First-principles data

With r²SCAN with spin–orbit coupling, we obtain for ZnSb2O6 [P42/mnm] an intrinsic thermopower at 900 K with a scattering rate proportional to the density of states of -868 uV/K.
Calculations on tetragonal AgIn₅Se₄S₄ [P4̄2m, no. 111] with HSE06 with spin–orbit coupling yield an intrinsic thermopower at 600 K with a scattering rate proportional to the density of states of -968 uV/K.
Calculations on orthorhombic Ba₃AlSb₃ [Cmce, no. 64] with r²SCAN with spin–orbit coupling (remark: The undoped crystal's own electrons and holes change the coefficient by 10 μV/K or more up to 10¹⁸ per cm³ at 600 K and up to 10¹⁹ at 900 K, and the second set's often at heavier doping and lower temperature too. Those values hang on the gap, and on giving electrons and holes the same relaxation time. r2SCAN usually makes a gap too narrow. HSE06 gives these bands a gap of 0.80 eV) yield an intrinsic thermopower at room temperature with a scattering rate proportional to the density of states of -304 uV/K.
With r²SCAN with spin–orbit coupling, we obtain for ZrGeTe [P4/nmm] (remark: The undoped crystal's own electrons and holes change the coefficient by 10 μV/K or more up to 10²¹ per cm³ at 300 K, up to 10²¹ at 600 K and up to 10²¹ at 900 K, and the second set's often at heavier doping and lower temperature too. Those values, of which some even have their sign reversed, hang on the overlap, and on giving electrons and holes the same relaxation time. r2SCAN can close a real gap. HSE06 gives these bands no gap) an intrinsic thermopower at room temperature with a scattering rate proportional to the density of states of 8 uV/K.